First-principles data

At the r2SCAN+rVV10 level, the etch step (*O)SiF3 + ClF3(g) → *OClF2 + SiF4(g) (ClF3 breaking the last Si-O back bond; once the site has reacted with 1 HF) on amorphous SiO2 with 4.1 F per nm² (at the Si that starts bonded to F at 1.56, F at 1.57, F at 1.57 and O at 1.61 Å, whose 1.61 Å bond breaks, 1.45 nm² cell) (remark: not checked against measurements; a better way to the gas may need less; one patch of a glass that a learned potential made; one site of one small amorphous model; other bonds change too; the surface is metastable, as it has a lower form) shows a desorption energy E_des of the volatile product of 0.41 eV.
At the r2SCAN+rVV10//rev-vdW-DF2 level, Sc(Me-amd)3 adsorbed on Al/Sc-terminated Al3Sc(111) (Me-amd: N,N'-dimethylacetamidinate) (remark: the same calculation in rev-vdW-DF2 missed its lab check on binding energies) shows a harmonic ΔG_ads at 200 °C, 10 Pa of -0.82 eV, a harmonic ΔG_ads at 300 °C, 10 Pa of -0.44 eV and a harmonic ΔG_ads at 400 °C, 10 Pa of -0.05 eV.
According to rev-vdW-DF2//r2SCAN+rVV10, the etch step CF3I(g) → CF3 (on 1 O and 1 Ti) + I (on 1 Ti) (CF3I breaking its C-I bond) on bare (110) surface of rutile TiO2 (1.15 nm^2 surface supercell) (remark: not checked against measurements; sensitive to the slab's thickness) has a binding energy of the reactant on the surface before reaction (negative if bound) of -0.51 eV and a reaction energy referenced to the separated reactants of -1.69 eV.
According to CCSD(T)//ωB97X-D3(BJ), dissociative ionization of gas-phase ReH4 by electron impact to give ReH3⁺ + H + 2e⁻ (remark: not checked against measurements) has an E_th (thermochemical, 0 K) of 10.45 eV.